* interstitial C near the interface of SiO2 on the polar faces of 4H-SiC, 6.8 Å into the 4H-SiC from interface 1, the Si face, (0001), of 4H-SiC against SiO2, bonded to 1 C + 2 Si at charge +2, bonded to 1 C + 3 Si at charge -2: DFT-HSE06 (remark: one site in one model) total spin magnetisation in charge state 0 2 μ_B, nearest-neighbour distance of the C atom (C–C), q = 0 1.371 Å, atomic charge of C in the intrinsic atomic orbital basis, charge state 0 -0.64 e, peak single-atom spin from Hirshfeld population analysis, on C, in the 0 charge state 0.57 μ_B
* interstitial oxygen near the interface between amorphous SiO2 and the underlying amorphous InGaZnO4, 1.1 Å into the amorphous InGaZnO4 from interface 2, bonded to 3 In at charge +2, bonded to 1 Ga + 2 Zn at charge -2: DFT-HSE06 (remark: one site in one model) total spin magnetisation in charge state -1 1 μ_B, nearest-neighbor distance of the O atom, to Zn, charge state -1 1.884 Å, atomic charge of O in the intrinsic atomic orbital basis, charge state -1 -0.75 e, peak single-atom spin from Hirshfeld population analysis, on O, in the -1 charge state 0.50 μ_B